DFT results

* Ta2C(01-11) [P-3m1] on top of BaSrTi2O6(100) [I4mm] [perovskite (110)]: r2SCAN+rVV10 d_min (film–substrate) 2.00 Å, interfacial dipole shift 0.83 eV
* ReSi/Si(110), with interfacial Ge: DFT-r2SCAN interfacial energy σ 1.26 J m⁻²
* F-43m ScAuSn(110) on F-43m BAs(110): r2SCAN+rVV10 ideal work of separation (W_sep) 1.69 J m⁻², d_min (film–substrate) 2.41 Å, interfacial dipole shift -0.80 eV
* SrHfO3(001) [Pnma] on top of Ta(110) [Im-3m]: r2SCAN+rVV10 (remark: this method missed its lab check) film electronic permittivity (out-of-plane) 4.13
* LaBr3(10-10) [P6_3/m]/RuP2(010) [Pnnm]: r2SCAN+rVV10 with HSE06 band edges valence-band offset (LaBr3 minus RuP2) -1.35 eV, conduction-band offset (LaBr3 minus RuP2) 2.01 eV
* junction between Ba0.5Pb0.5Zr0.75Ti0.25O3 and LaAlxLu1−xO3 (x = 0.5), pseudomorphic on CaZrO3(001): a dielectric-dependent hybrid + SOC valence-band offset (Ba0.5Pb0.5Zr0.75Ti0.25O3 minus LaAl0.5Lu0.5O3) 0.464 eV, calculated energy gap of Ba0.5Pb0.5Zr0.75Ti0.25O3 3.537 eV, calculated energy gap of LaAl0.5Lu0.5O3 6.455 eV
* TaB2(10-11) [P6/mmm] on top of InAs(110) [F-43m]: r2SCAN+rVV10 d_min (film–substrate) 2.08 Å, interfacial dipole shift 0.26 eV
* Ru3Zr on amorphous HfSiO4: r2SCAN with HSE06 band edges (remark: a learned potential made the glass; doubtful) hole injection barrier 4.486 eV
* Pm-3m LuMg(110) on Im-3m Mo(110): r2SCAN+rVV10 ideal work of separation (W_sep) 3.39 J m⁻², d_min (film–substrate) 2.79 Å, Φ(LuMg) − Φ(Mo) -0.72 eV
* CuBr(100) [F-43m]/ZnSe(100) [F-43m], lattice match 2: r2SCAN+rVV10 with HSE06 band edges (remark: not checked against measurements) valence-band offset (CuBr minus ZnSe) 0.74 eV, conduction-band offset (CuBr minus ZnSe) 0.58 eV
* YZn3/Si(001): DFT-r2SCAN interfacial energy σ 0.55 J m⁻²
* ZrSi/CdTe(001): r2SCAN with HSE06 band edges (remark: this method failed a lab check: a barrier's change between two contacts on one III–V crystal; this method failed a lab check: a barrier's change between two nitrides or other such compounds on Si or Ge) electron injection barrier 0.80 eV, hole injection barrier 0.44 eV
* SiO2(amorphous)/HfO2(largely crystalline) with a layer of 75% Ag–25% Sr mixed oxide: DFT-r2SCAN (remark: a learned potential made the glass) ΔV_T -1.051 V, extra thickness 2.067 Å, energy per cation with respect to the bulk crystalline oxide -0.328 eV
* YGe/AlP(001): DFT-r2SCAN interfacial energy σ -0.08 J m⁻²
* Mg2Au/AlP(001): r2SCAN with HSE06 band edges (remark: this method failed its lab check) electron injection barrier 0.73 eV, hole injection barrier 1.53 eV
* HfO2 with an Y3Ir metal gate: DFT-r2SCAN (remark: a learned potential made the glass; this method failed a lab check: effective work function on HfO₂) effective work function 3.286 eV